DFT results

hybrid DFT (HSE06) predicts that PtCs2SSe in Imm2, No. 44 has a lattice constant a of 3.762 Å, a lattice parameter b of 10.63 Å, a lattice parameter c of 7.741 Å, a mass density of 6.136 g/cm^3, an avg. NN distance rNN of 2.876 Å and a Se–neighbour distance averaged over the 2 closest atoms of 2.483 Å.

hybrid DFT (HSE06) gives CdSe in R3m, No. 160 a lattice constant a of 4.347 Å, a lattice parameter c of 53.17 Å, a mass density of 5.479 g/cm^3, an avg. NN distance rNN of 2.660 Å, a distance from selenium to the closest atom in its first coordination shell of 2.659 Å and a distance from selenium to the furthest atom in its first coordination sphere of 2.665 Å. Experimentally, CdSe (P63mc) has a density of 5.74 g/cm³ (300 K).